Computed values

[DFT (r2SCAN)] Cu2HgSiTe2S2 [C2]: electronic permittivity = 10.9, ionic permittivity = 4.53, refractive index = 3.30, birefringence = 0.145, reflectance below the gap = 0.286, electronic polarisability = 34.2 Å³ per formula unit
[DFT (r2SCAN)] K3YSi2O7 [P6_3/mmc] (remark: has imaginary modes): electronic permittivity = 2.61, refractive index = 1.61, birefringence = 0.011, reflectance below the gap = 0.055, electronic polarisability = 17.0 Å³ per formula unit, highest polar longitudinal frequency = 1107 cm-1
[DFT (r2SCAN)] Nd3CuSiS7 [P6_3]: electronic permittivity = 6.78, ionic permittivity = 7.62, refractive index = 2.60, birefringence = 0.072, reflectance below the gap = 0.198, electronic polarisability = 40.9 Å³ per formula unit
[hybrid DFT (HSE06)] In2W3O12 [Pbcn]: electronic permittivity = 2.72, refractive index = 1.65, birefringence = 0.022, reflectance below the gap = 0.060, electronic polarisability = 27.7 Å³ per formula unit
[DFT (r2SCAN)] yttrium orthoniobate [P2/c]: electronic permittivity = 4.55, ionic permittivity = 12.0, refractive index = 2.13, birefringence = 0.078, reflectance below the gap = 0.131, electronic polarisability = 9.48 Å³ per formula unit
[hybrid DFT (HSE06)] potassium hydrogen carbonate [P2_1/c]: electronic permittivity = 2.20, refractive index = 1.48, birefringence = 0.187, reflectance below the gap = 0.038, electronic polarisability = 4.96 Å³ per formula unit [experiment: refractive index 1.482 (monoclinic, at 589 nm)]
[r2SCAN+U and HSE06] CaLaFeSnO6 [Pc]: electronic permittivity = 4.42, ionic permittivity = 18.5, refractive index = 2.10, birefringence = 0.016, reflectance below the gap = 0.126, electronic polarisability = 15.8 Å³ per formula unit
[DFT (r2SCAN)] Mg3Nb2O8 [C2/m]: electronic permittivity = 3.46, ionic permittivity = 5.07, refractive index = 1.86, birefringence = 0.045, reflectance below the gap = 0.090, electronic polarisability = 16.5 Å³ per formula unit
[DFT (r2SCAN)] KTh2V3O12 [C2/c]: electronic permittivity = 4.00, refractive index = 2.00, birefringence = 0.127, reflectance below the gap = 0.111, electronic polarisability = 31.4 Å³ per formula unit, highest polar longitudinal frequency = 968 cm-1
[hybrid DFT (HSE06)] hexagonal moly disilicide: electronic permittivity = 23.1, refractive index = 4.81, birefringence = 0.279, reflectance below the gap = 0.430, electronic polarisability = 8.39 Å³ per formula unit [experiment: MoSi2 (I4/mmm): refractive index 4.732 (along c)]
[hybrid DFT (HSE06)] MgNbF6 [C2/m]: electronic permittivity = 2.05, refractive index = 1.43, birefringence = 0.010, reflectance below the gap = 0.032, electronic polarisability = 7.18 Å³ per formula unit
[hybrid DFT (HSE06)] Ba5B4TeO14 [P4/mnc]: electronic permittivity = 3.13, refractive index = 1.77, birefringence = 0.037, reflectance below the gap = 0.077, electronic polarisability = 34.1 Å³ per formula unit